Computed values

| compound | theory | remark | result |
|---|---|---|---|
| hexagonal MoN (10$\bar{1}$0) on cubic Cu$_3$TaSe$_4$ (100) | r2SCAN+rVV10 | this method failed a lab check: work of separation | ideal work of separation (W$_{sep}$) 0.57 J m⁻² |
| orthorhombic Pt$_2$Ge$_3$ (100) on orthorhombic ScAlN$_2$ (100) [wurtzite (11-20)] | r2SCAN+rVV10 | this method failed a lab check: work of separation | ideal work of separation (W$_{sep}$) 1.67 J m⁻² |
| tetragonal Cu$_2$HgSiTe$_4$ (110) on tetragonal Pb$_2$ZrTiO$_6$ (100) [perovskite (110)] | r2SCAN+rVV10 | - | ideal work of separation (W$_{sep}$) 0.35 J m⁻²; interface dipole Δ 2.21 eV |
| monoclinic As$_2$Te$_3$ (100) on monoclinic B$_4$C (010) | r2SCAN+rVV10 | - | ideal work of separation (W$_{sep}$) 1.69 J m⁻²; interface dipole Δ -0.07 eV |
| cubic YIr$_2$ (111) on orthorhombic SiS$_2$ (100) | r2SCAN+rVV10 | this method failed a lab check: work of separation | ideal work of separation (W$_{sep}$) 1.27 J m⁻² |
| interface between Pd (001) and TiO$_2$ (100) (rutile structure) | r2SCAN+rVV10 | this method failed a lab check: a work of adhesion's change between two substrates | separation work 0.94 J m⁻²; work of adhesion (capped at twice the metal surface energy) 0.94 J m⁻²; wetting angle 124 deg |
| interface between Sb (0001) and TiO$_2$ (100) (rutile structure) | r2SCAN+rVV10 | this method failed a lab check: a work of adhesion's change between two substrates | separation work 0.30 J m⁻²; work of adhesion (capped at twice the metal surface energy) 0.30 J m⁻²; wetting angle 90 deg |
| Amm2 KNbO3(100) on I-42m Ag2ZnSnS4(001) | r2SCAN+rVV10 | - | ideal work of separation (W$_{sep}$) 0.52 J m⁻²; interface dipole Δ -2.22 eV |
| orthorhombic Bi$_2$SiO$_5$ (100) on monoclinic GdTaO$_4$ (001) | r2SCAN+rVV10 | - | ideal work of separation (W$_{sep}$) 1.85 J m⁻² |
| tetragonal NbP (001) on cubic InSb (100) | r2SCAN+rVV10 | this method failed a lab check: work of separation | ideal work of separation (W$_{sep}$) 1.45 J m⁻² |
| cubic SiC$_2$N$_4$ (111) on orthorhombic TlAgTe (100) | r2SCAN+rVV10 | - | ideal work of separation (W$_{sep}$) 0.33 J m⁻² |
| tetragonal Ba$_3$SiO$_5$ (112) on monoclinic LiTa$_3$O$_8$ (110) | r2SCAN+rVV10 | - | ideal work of separation (W$_{sep}$) 1.02 J m⁻² |
| orthorhombic ZrSi$_2$ (010) on cubic BaTe (100) | r2SCAN+rVV10 | this method failed a lab check: work of separation | ideal work of separation (W$_{sep}$) 0.81 J m⁻² |
| hexagonal AuSn (10$\bar{1}$1) on trigonal CuScS$_2$ (11$\bar{2}$0) | r2SCAN+rVV10 | this method failed a lab check: work of separation | ideal work of separation (W$_{sep}$) 0.68 J m⁻² |
| orthorhombic BaAu$_2$P$_4$ (001) on cubic ZnS (110) | r2SCAN+rVV10 | - | ideal work of separation (W$_{sep}$) 0.77 J m⁻²; interface dipole Δ -0.64 eV |
| cubic Cu$_3$VSe$_4$ (110) on tetragonal Ga$_2$AsP (112) [zincblende (110)] | r2SCAN+rVV10 | - | ideal work of separation (W$_{sep}$) 0.76 J m⁻²; interface dipole Δ 1.28 eV |
| orthorhombic LaYO$_3$ (100) on cubic Y$_3$Al$_5$O$_{12}$ (110) | r2SCAN+rVV10 | - | ideal work of separation (W$_{sep}$) 2.22 J m⁻²; interface dipole Δ -0.38 eV |
| cubic Bi$_2$Ru$_2$O$_7$ (100) on tetragonal TaP (001) | r2SCAN+rVV10 | the work of separation and contact potential missed their lab checks | ideal work of separation (W$_{sep}$) 2.59 J m⁻²; Φ(Bi$_2$Ru$_2$O$_7$) − Φ(TaP) 0.53 eV |
| hexagonal ZnS (0001)A [4H polytype] on cubic CaF$_2$ (111) | r2SCAN+rVV10 | - | ideal work of separation (W$_{sep}$) 0.71 J m⁻² |
| hexagonal Ti$_2$AlN (0001) on cubic Cu$_3$NbS$_4$ (110) | r2SCAN+rVV10 | this method failed a lab check: work of separation | ideal work of separation (W$_{sep}$) 2.96 J m⁻² |
| interface between Au (111) and Mo$_2$C (101) (ζ-Fe2N type) | r2SCAN+rVV10 | - | separation work 2.65 J m⁻²; work of adhesion (capped at twice the metal surface energy) 2.45 J m⁻²; wetting angle 0 deg |
| monoclinic Ni$_3$Sn$_4$ (100) on orthorhombic TlF (100) | r2SCAN+rVV10 | this method failed a lab check: work of separation | ideal work of separation (W$_{sep}$) 0.32 J m⁻² |
| tetragonal CdZnTe$_2$ (112) [zincblende (110)] on tetragonal FeGa$_3$ (101) | r2SCAN+rVV10 | - | ideal work of separation (W$_{sep}$) 1.32 J m⁻²; shortest nearest-neighbour distance across the interface 2.53 angstrom; interface dipole Δ 0.50 eV |
| interface between CuZn (110) and SiO$_2$ (111) (α-cristobalite structure) | r2SCAN+rVV10 | this method failed a lab check: a work of adhesion's change between two substrates | separation work 0.22 J m⁻²; work of adhesion (capped at twice the metal surface energy) 0.22 J m⁻²; wetting angle 150 deg |
| Ia-3d Y3Al5O12(110) on F-43m CdS(110) | r2SCAN+rVV10 | - | ideal work of separation (W$_{sep}$) 1.11 J m⁻²; interface dipole Δ -0.98 eV |
| Fdd2 PtF4(010) on P4/nmm CaHCl(001) | r2SCAN+rVV10 | - | ideal work of separation (W$_{sep}$) 1.15 J m⁻²; interface dipole Δ 3.36 eV |
| tetragonal WO$_3$ (001) on tetragonal CaHBr (001) | r2SCAN+rVV10 | - | ideal work of separation (W$_{sep}$) 0.35 J m⁻²; interface dipole Δ -0.56 eV |
| tetragonal AgGaS$_2$ (101) on tetragonal MgSiAs$_2$ (101), lattice match 2 | r2SCAN+rVV10 | - | ideal work of adhesion 0.99 J m⁻²; interface dipole Δ 0.67 eV |
| cubic ScNiSb (100) on hexagonal SrAgP (10$\bar{1}$0) | r2SCAN+rVV10 | - | ideal work of separation (W$_{sep}$) 1.45 J m⁻²; interface dipole Δ 0.28 eV |
| trigonal AlPO$_4$ (0001) on hexagonal Sc$_2$O$_2$S (0001) | r2SCAN+rVV10 | - | ideal work of separation (W$_{sep}$) 1.14 J m⁻²; interface dipole Δ 0.99 eV |
| tetragonal NbAs (001) on orthorhombic SrY$_2$O$_4$ (001) | r2SCAN+rVV10 | this method failed a lab check: work of separation | ideal work of separation (W$_{sep}$) 0.92 J m⁻² |
| cubic Si (100) on rhombohedral Ba$_2$BiSbO$_6$ (01$\bar{1}$2) | r2SCAN+rVV10 | - | ideal work of separation (W$_{sep}$) 2.21 J m⁻²; interface dipole Δ 1.22 eV |